{"formula": "Si", "case": "Cl_i–V_Si, in its lowest form at each charge", "xc": "HSE06", "remark": "the spin is unsure", "Ω_rel at q = 0 [Å3]": 12.2, "(dE_f/dε_∥)_min over orientations, (001) biaxial strain, tension positive, q = 0 [meV/%]": -96, "max. slope of formation energy vs. (001) biaxial tensile strain across orientational variants of the defect, charge 0 [meV/%]": -91, "strain sensitivity of the defect formation energy under [110] uniaxial tensile stress, signed minimum over orientations (q = 0) [meV/%]": -62, "highest slope of formation energy vs. tensile strain among defect orientations, uniaxial stress along [110], charge 0 [meV/%]": -28}
{"formula": "pristine Ru(0001)", "case": "S atom (in C4H9S; bonded to C, and to 3 Ru of the surface) of reacted BuSH (split into C4H9S (on Ru) and H (on Ru)), coverage 0.99 per nm²", "xc": "r²SCAN ΔSCF on r²SCAN+rVV10 geometries", "remark": "its lab check passed, but had no case like this; other products may be lower", "S 2p3/2 XPS peak position on a Fermi-referenced binding-energy scale calibrated with one measured line [eV]": 162.75}
{"formula": "zircon-type HfSiO4", "case": "V_O–N_O, charge +2, spin 1/2, about Cs symmetry, nucleus: Hf with 6 O at 2.00 to 2.21 Å and 1 N at 2.26 Å, 2.26 Å from the atom with the most spin", "xc": "HSE06", "remark": "the isotropic part lacks core polarization", "¹⁷⁷Hf isotropic hyperfine parameter a_iso [MHz]": -19.1, "axial hyperfine constant b of hafnium-177 with A∥ = a + 2b [MHz]": -0.92}
{"formula": "vacancy-compensated, anion-doped Pca2₁ ZrO2 with N on 3.12% of anion sites and 1.56% of O sites empty", "case": "stress-free, Zr32O61N2 cell, uniform polarization reversal with oxygen crossing the cation planes, through Pbcm", "xc": "PBEsol", "remark": "the same calculation in r2SCAN+rVV10 missed its lab check; real films switch at far lower fields", "intrinsic coercive field from max. dE/dP along the path, forward switching [MV/cm]": 16.1, "intrinsic Ec from the steepest slope of the path (backward) [MV/cm]": 15.5}
{"formula": "cubic BAs", "sg": "F-43m", "case": "As on B's site, charge +2", "xc": "r2SCAN", "remark": "such values missed their lab check", "As 3d initial-state CLS (binding-energy scale, perfect-crystal reference) of one atom at a distance of 0.0 Å from the defect centre [eV]": 2.14, "initial-state As 3d core-level binding-energy shift relative to the perfect crystal, averaged over 4 atoms 2.4 Å from the defect center [eV]": 1.55}
{"formula": "thermal atomic layer deposition of Co on Co(0001) from CoCl2 and CH3OH, with CoCl2 dosed first", "case": "doses: 10 Pa for 2 s then 100 Pa for 10 s, with 5 s purges", "xc": "a mean-field microkinetic model on rev-vdW-DF2 (worse than guessing on published processes)", "remark": "this model missed its lab check; growth may be false or begin too cold, as the functionals may put it too far downhill; may miss an oxide, with no Hubbard U; no growth of Co, with solid CoCl2 favoured; that may be false, as this functional puts deposition too far uphill; growth may be false, as a reactant would probably just condense", "net GPC (Co, 200 °C) [atoms/nm²]": 0.00}
{"formula": "pair of neutral Li and Be atoms in vacuum", "case": "lowest electronic state found, head-on collision, by centre-of-mass energy", "xc": "scalar-relativistic r²SCAN", "remark": "not checked against measurements", "turning-point distance for a collision energy of 1 eV [angstrom]": 1.694, "turning-point distance for a collision energy of 3 eV [angstrom]": 1.406, "turning-point distance for a collision energy of 10 eV [angstrom]": 0.933, "turning-point distance for a collision energy of 30 eV [angstrom]": 0.623, "turning-point distance for a collision energy of 100 eV [angstrom]": 0.3975, "turning-point distance for a collision energy of 300 eV [angstrom]": 0.231}
{"formula": "amorphous In-Zn-O with In:Zn = 1:1", "case": "O atom (of a hydroxyl; neighbours In at 2.12 Å (which has 5 O), In at 2.18 Å (5 O); H at 0.978 Å; 0.98 Å from the defect) at an O vacancy holding two H (charge +2; as one H on metal and a hydroxyl; the missing O was bonded to 3 In and 1 Zn; nearest metals Zn at 1.9 Å, In at 2.2 Å, In at 2.2 Å, In at 2.7 Å and Zn at 3.3 Å)", "xc": "LAK ΔSCF on r²SCAN geometries", "remark": "a learned potential made the glass; the structure isn't a minimum in HSE06; without the cell's charged background, about 0.2 eV higher per unit of positive charge", "core-electron binding energy shift ΔCEBE of O 1s from the O mean in the defect-free film [eV]": 1.50}
{"formula": "α-cristobalite SiO2(101) with a single-silanol density of 4.9 nm⁻²", "case": "band of the symmetric Si-O stretch of O bonded to two Si (mixed with the motion of the slab's own bonds; skeletal bend at Si bonded to C and three O; one mode per cell) at the reacting site after the step O-H* + SiPh(OMe)3 → O-SiPh(OMe)2* + MeOH, 1.6 nm² cell", "xc": "PBEsol", "remark": "not checked against measurements; the product may have lower forms; less sure, as it couples to atoms that were held", "IR band intensity per simulation cell (electric field along the surface normal) [km/mol]": 1.8}
{"formula": "vacancy-compensated antipolar Pbca-ZrO2 (6.25 cation% La, 6.25 cation% Gd, 3.12% of O sites vacant)", "case": "stress-free, one quasi-random Zr28La2Gd2O62 cell", "xc": "r²SCAN+rVV10", "CN_eff(La)": 6.5, "average bond length of La [angstrom]": 2.397, "CN_eff(Zr)": 6.6, "average bond length of Zr [angstrom]": 2.145, "CN_eff(Gd)": 6.7, "average bond length of Gd [angstrom]": 2.322}
{"formula": "bare Mo(110) surface", "case": "HfCl4 adsorbed on a full inhibitor layer of butanal (bound by butanal → C4H7O* + ½ H2; 5.9 per nm²), less one molecule per cell,, 1.54 nm² cell", "xc": "r²SCAN+rVV10", "remark": "not checked against measurements; the adsorbed precursor has a lower state, perhaps behind a barrier", "adsorption energy for molecular (undissociated) adsorption, negative if favorable [eV]": -0.44}
{"formula": "substitutional Mn on the Al site at the Σ3 (111)[1-10] symmetric tilt grain boundary of CsCl-type NiAl", "case": "substituting for Al 1.8 Å from the boundary plane, one solute atom per 0.57 nm²", "xc": "r2SCAN", "remark": "not checked against measurements", "E_seg vs. substitutional solute in bulk NiAl (E_seg < 0: segregation favored) [eV]": -0.04}
{"formula": "In-substituted polar orthorhombic ZrO2 with In on 6.25% of cation sites and 1.56% of the O sites vacant to compensate it", "case": "(111) film at +2% biaxial strain, one quasi-random Zr30In2O63 cell", "xc": "r²SCAN+rVV10", "mean Bader charge on In atoms [e]": 1.99, "mean Bader charge on Zr atoms [e]": 2.69, "mean Bader charge on O atoms [e]": -1.34}
{"formula": "BaZnSn", "sg": "P63/mmc", "case": "r2SCAN structure", "xc": "LAK + Boltzmann transport with a constant mean free path", "remark": "the same calculation in r2SCAN missed its lab check; the mean Hall coefficient's sign depends on the scattering that is assumed; so anisotropic that a polycrystal's value can lie far from the mean", "weak-field ordinary Hall coefficient at 295 K with the magnetic field along the a axis [×10⁻¹⁰ m³/C]": -43.2, "low-field ordinary RH (295 K, H ∥ c) [×10⁻¹⁰ m³/C]": 17.2, "direction-averaged initial slope dρ_H/dB of the ordinary Hall resistivity at 295 K (negative if electron-like) [×10⁻¹⁰ m³/C]": -23.0}
{"formula": "otherwise H-covered GaN(0001)", "case": "reaction NH2* + H* → NH3(g) (recombinative desorption) at two neighbouring top atoms (Sc-NH2 and Ga-H), H on three top atoms in four, 1.05 nm² cell", "xc": "transition-state theory on rev-vdW-DF2//r²SCAN+rVV10", "remark": "r2SCAN+rVV10 missed its lab check on barriers; the products lie above the transition state; the surface rearranged as it relaxed", "log10(k/s⁻¹) at 700 °C": 4.1, "log10(k/s⁻¹) at 900 °C": 5.8, "log10(k/s⁻¹) at 1100 °C": 7.0}
{"formula": "reaction SiCl(SH)(g) + e⁻ → SiCl(g) + SH⁺(g) + 2e⁻", "xc": "B2GP-PLYP-D3(BJ)//ωB97X-D3(BJ)", "remark": "not checked against measurements", "thermochemical threshold Eth(0 K) [eV]": 13.89}
{"formula": "amorphous InGaZnO4", "case": "Zn atom (bonded to 5 O; 2.37 Å from the defect) at interstitial H (charge -1; as H on metal; nearest metals Zn at 1.7 Å, In at 1.9 Å, Zn at 2.4 Å, In at 3.1 Å and Ga at 3.5 Å)", "xc": "r2SCAN", "remark": "not checked against measurements; a learned potential made the glass; usually not the lowest form at this charge; without the cell's charged background, about 0.2 eV higher per unit of positive charge; with the core hole its sign may differ", "Zn 1s XPS binding energy shift (initial-state approximation) referenced to the mean of all Zn sites in the defect-free film [eV]": 0.02, "ΔEB(Zn 1s, initial state) with respect to the same site in the defect-free cell [eV]": -0.15}
{"formula": "NH2- and NH-covered beta-phase Si3N4(0001) (6.0 and 6.0 per nm², respectively)", "case": "Cl atom (in Cl4H2NSi2; bonded to Si; Cl-Si 2.05 Å; one of 3 alike) of the adsorbed product of the step N-Si(SiCl3)Cl2* + NH3 → N-Si(SiCl3)Cl(NH2)* + HCl (earlier: Si2Cl6 binds at N-H and loses Cl as HCl; SiCl3 = trichlorosilyl), coverage 0.67 per nm²", "xc": "PBEsol ΔSCF on r²SCAN+rVV10 geometries", "remark": "its lab check passed, but had no case like this; the product may have lower forms", "BE(Cl 2p3/2) relative to E_vac of the surface prior to adsorption (single-line experimental calibration) [eV]": 204.25}
{"formula": "amorphous In-Ga-Zn oxide (In:Ga:Zn = 2:1:1)", "case": "O atom (bonded to 2 In and 1 Ga at 1.84 to 2.15 Å), defect-free, quenched sample 6", "xc": "r2SCAN", "remark": "such values missed their lab check; a learned potential made the glass", "¹⁷O C_Q [MHz]": 4.00, "quadrupole asymmetry parameter η": 0.50}
{"formula": "zincblende Si0.5Ge0.5", "case": "F_i–V_Ge, an ordered alloy, charge -2, spin 1/2, about Cs symmetry, nucleus: Si with 4 Ge at 2.40 to 2.42 Å, 6.27 Å from the atom with the most spin, mean of 2 alike", "xc": "HSE06", "remark": "the isotropic part lacks core polarization", "isotropic hyperfine interaction with the ²⁹Si nucleus [MHz]": -13.4, "anisotropic ²⁹Si hyperfine constant b (A∥ = a + 2b) [MHz]": -2.18}
{"formula": "monoclinic HfO2", "sg": "P21/c, No. 14", "case": "Nb_Hf defect, charge -1, spin 1, about C1 symmetry", "xc": "r²SCAN on HSE06 geometries", "total spin population on the Hf atoms [electrons]": 0.13, "total spin population on the Nb atoms [electrons]": 1.43, "total spin population on the O atoms [electrons]": 0.43}
{"formula": "bare W(110) surface", "case": "reaction HfCl4 → HfCl3* + Cl* at a full inhibitor layer of 1,2-ethanedithiol (bound by ethanedithiol → C2H4* + 2 S* + H2; 2.0 per nm²), less one molecule per cell,, 1.48 nm² cell, gas at 10 Pa", "xc": "transition-state theory on optB88-vdW//r²SCAN+rVV10", "remark": "not checked against measurements; from a constrained structure, not a true saddle; the inhibitors move aside, over an unknown barrier; the product can fall back, so it assumes a further step that takes 1 s; with estimated vibrations", "base-10 logarithm of the per-site net rate in s⁻¹ at 150 °C, assuming no competing reactions": -2.6, "base-10 logarithm of the per-site net rate in s⁻¹ at 250 °C, assuming no competing reactions": -2.0, "base-10 logarithm of the per-site net rate in s⁻¹ at 350 °C, assuming no competing reactions": -1.7}
{"formula": "gas-phase reaction SiCl4 → SiCl3 + Cl", "xc": "PBE0-D3(BJ)", "bond-breaking enthalpy at 298 K [kJ/mol]": 443.7, "ΔS_rxn at 298 K and 1 bar [J/(mol K)]": 153}
{"formula": "HCl on GaN(0001), top Ga atoms three-quarters NH2-terminated and one-quarter NH3-terminated", "case": "coverage 0.95 per nm², intact", "xc": "ωB97M-V//r²SCAN+rVV10", "remark": "not checked against measurements; the slab has an unscreened polarization field; at best metastable, as a reacted form is lower in r2SCAN+rVV10", "binding energy to the surface (negative if bound) [eV]": -0.16}